Simulation summary

When P on Si's site next to vanadium (V, which isn't a vacancy) on Si's site in 4H-SiC (space group P63mc) (4H polytype, charge 0, spin 1, on the quasi-cubic site of Si and the quasi-cubic site of Si, about C1 symmetry, nucleus: Si with 4 C at 1.85 to 1.90 Å, 3.04 Å from the atom with the most spin) is calculated with r2SCAN on HSE06 geometries, the site spin magnetisation (Voronoi-cell integration) is 0.009 electrons.

We ran DD-PBE0 on HSE06 geometries on Y_La-H_i in hexagonal lanthana (charge 0, spin 1/2, about Cs symmetry, nucleus: La with 7 O at 2.36 to 2.76 Å, 4.81 Å from the atom with the most spin, mean of 2 alike) (remark: this charge is never the stable one) and found that its site spin magnetisation (Voronoi-cell integration) is 0.004 electrons.

We ran r2SCAN on HSE06 geometries on Nb_Zr-Sr_Zr in monoclinic zirconium dioxide (charge 0, spin 1/2, about C1 symmetry, nucleus: Nb with 7 O at 1.83 to 2.30 Å, part of the defect, 3.92 Å from the atom with the most spin) (remark: this charge is never the stable one) and found that its site spin magnetisation (Voronoi-cell integration) is 0.000 electrons.

When Si_Hf-Si_Hf in monoclinic hafnia (space group #14) (charge +1, spin 1/2, about C1 symmetry, nucleus: Si with 4 O at 1.65 to 1.71 Å, part of the defect, 3.2 Å from the atom with the most spin) is calculated with HSE06, the site spin magnetisation (Voronoi-cell integration) is 0.000 electrons.